initially bare bixbyite Y2O3(111) surface at an adsorbed HBr coverage of 3.1 nm⁻², 1.94 nm^2 surface supercell / r2SCAN+rVV10 (remark: a rebuilt layer, which a real surface needn't reach; from a provisional projection) / mean ICOHP for Br-Y pairs where the added Br binds to 3 Y -2.02 eV / mean ICOBI per Br–Y bond, added Br with 3 Y neighbours 0.32